First-principles data

When Ba3Au2Zn2As4 (P-3m1) (+3% uniaxial strain along [1-100]) is calculated with BEEF-vdW (remark: without LO-TO splitting), the highest zone-center phonon frequency is 192 cm-1.
When Y3SbBi2 (No. 164) is calculated with DFT-HSE06 (remark: without LO-TO splitting), the highest zone-center phonon frequency is 179 cm-1.
When PdAu2Sn4 (No. 166) (+3% uniaxial strain along [0001]) is calculated with DFT-HSE06 (remark: without LO-TO splitting), the highest zone-center phonon frequency is 159 cm-1.
We ran SevenNet-0 (machine-learned potential) on In3AlSe6 (No. 146) (-1.5% biaxial strain in the (0001) plane) (remark: without LO-TO splitting) and found that its highest zone-center phonon frequency is 257 cm-1.
When SrCuGe3 (No. 107) is calculated with PET-OMat-S (machine-learned potential) (remark: without LO-TO splitting), the highest zone-center phonon frequency is 204 cm-1.
We ran DFT-r2SCAN on Cd3In2GaP3Se3 (Cm) (remark: without LO-TO splitting) and found that its highest zone-center phonon frequency is 345 cm-1.
We ran DFT-r2SCAN on Sr2CuAuO4 (No. 123) (remark: without LO-TO splitting) and found that its highest zone-center phonon frequency is 686 cm-1.
When PbTi2SnO6 (No. 160) is calculated with DFT-PBEsol (remark: doubtful: the cells may differ in a second way, such as a distortion that only some of them made, so their differences needn't come from the stated change; without LO-TO splitting), the highest zone-center phonon frequency is 795 cm-1.
When Ba2SrCaSe4 (P2/m) is calculated with PET-MAD-S 1.6+D3(BJ) (machine-learned potential) (remark: without LO-TO splitting), the highest zone-center phonon frequency is 197 cm-1.
We ran DFT-r2SCAN on YRe2Ga2C (No. 123) (remark: without LO-TO splitting) and found that its highest zone-center phonon frequency is 570 cm-1.
We ran HSE06+D3 on YTeBr (No. 59) (+2% biaxial strain in the (001) plane, other dimensions held) (remark: without LO-TO splitting) and found that its highest zone-center phonon frequency is 193 cm-1.
When Sn5Ge2Si3 (No. 44) (-1.6% biaxial strain in the (100) plane) is calculated with DFT-PBEsol (remark: without LO-TO splitting), the highest zone-center phonon frequency is 407 cm-1.
We ran DFT-HSE06 on In2GaBi3 (No. 8) (remark: without LO-TO splitting) and found that its highest zone-center phonon frequency is 118 cm-1.
We ran PET-OMat-S (machine-learned potential) on inverse Heusler Mn2FeGa (No. 216) (-2% biaxial strain in the (001) plane) (remark: without LO-TO splitting) and found that its highest zone-center phonon frequency is 274 cm-1.
We ran MACE-MPA-0 (machine-learned potential) on YAuSe2 (No. 166) (remark: without LO-TO splitting) and found that its highest zone-center phonon frequency is 256 cm-1.
When Ag2HgGeS3Se (No. 8) is calculated with DFT-PBEsol (remark: without LO-TO splitting), the highest zone-center phonon frequency is 358 cm-1.
When CdGaAlSSe3 (P1) (+2% biaxial strain in the (001) plane, other dimensions held) is calculated with DFT-PBEsol (remark: without LO-TO splitting), the highest zone-center phonon frequency is 399 cm-1.
We ran DFT-PBEsol on InGeTe2 (No. 166) (+1% uniaxial strain along [1-100]) (remark: without LO-TO splitting) and found that its highest zone-center phonon frequency is 146 cm-1.
We ran DFT-PBEsol on Sc4SbTe4 (No. 12) (-3% uniaxial strain along [001], other dimensions held) (remark: without LO-TO splitting) and found that its highest zone-center phonon frequency is 244 cm-1.
When K2BrI (No. 166) is calculated with DFT-PBEsol (remark: without LO-TO splitting), the highest zone-center phonon frequency is 136 cm-1.
When Ni5PdCu2 (No. 139) is calculated with DFT-PBEsol (remark: without LO-TO splitting), the highest zone-center phonon frequency is 312 cm-1.
When CuZr2 (C2/m) is calculated with PET-MAD-S 1.6 (machine-learned potential) (remark: without LO-TO splitting), the highest zone-center phonon frequency is 228 cm-1.
We ran WC on K2AlF6 (No. 164) (remark: without LO-TO splitting) and found that its highest zone-center phonon frequency is 570 cm-1.
We ran DFT-PBEsol on Rb6H4IBr (C2/m) (on the lattice of Cs6H4IBr) (remark: without LO-TO splitting) and found that its highest zone-center phonon frequency is 576 cm-1.
We ran DFT-PBEsol on LaNbSe4 (No. 88) (remark: without LO-TO splitting) and found that its highest zone-center phonon frequency is 300 cm-1.
When Rb2Mg2PSb (No. 99) is calculated with DFT-PBEsol (remark: without LO-TO splitting), the highest zone-center phonon frequency is 294 cm-1.
When chalcopyrite CdGeP2 (No. 122) is calculated with DFT (LDA) (remark: without LO-TO splitting), the highest zone-center phonon frequency is 386 cm-1.
When V3Pd2 (I4/mmm) is calculated with PET-OMat-S (machine-learned potential) (remark: without LO-TO splitting), the highest zone-center phonon frequency is 319 cm-1.
We ran DFT-r2SCAN on TaAu5 (No. 65) (remark: without LO-TO splitting) and found that its highest zone-center phonon frequency is 141 cm-1.
We ran DFT-PBEsol on In3GaN4 (No. 6) (remark: without LO-TO splitting) and found that its highest zone-center phonon frequency is 611 cm-1.
We ran DFT-r2SCAN on Ti2GaO (No. 160) (remark: without LO-TO splitting) and found that its highest zone-center phonon frequency is 509 cm-1.
When BaSrCuAs2 (Cmc21) is calculated with DFT-r2SCAN (remark: doubtful: it relaxed to a cell whose proportions differ from the given one's by over 8%; without LO-TO splitting), the highest zone-center phonon frequency is 218 cm-1.